AuZn2Bi (P21/m) | r2SCAN+rVV10 | calculated energy band gap: 0.00 eV
Sr2TaP2 (P-421m) | r2SCAN (remark: the magnetic order is undecided) | net magnetization: 0.04 μB per atom